Formula	System	Theory	Remark	Result
ZrO₂ in the monoclinic P21/c phase, La substituting on 6.25% of cation sites and F on 3.12% of anion sites	zero stress, one Zr₃₀La₂O₆₂F₂ special quasirandom structure (SQS)	r²SCAN+rVV10	-	effective coordination number of La 6.7; mean bond length of La 2.366 Å; effective coordination number of Zr 6.7; mean bond length of Zr 2.145 Å; effective coordination number of O 3.4; mean bond length of O 2.150 Å
Si₀.₅Ge₀.₅(100)-(2×1):H (one H per dimer atom)	etch step (*Ge)Si(OH)3 + H2O(g) → *GeH + Si(OH)4(g) (H2O breaking the last Si-Ge back bond; once the site has reacted with 2 H2O), at the Si atom initially coordinated to three O at 1.63, 1.64 and 1.64 Å and one Ge at 2.39 Å, breaking the 2.39 Å bond, 1.22 nm² supercell	HSE06-D3(BJ)//r²SCAN+rVV10	not checked against measurements; one random arrangement of the alloy	adsorption energy before reaction (negative if bound) -0.43 eV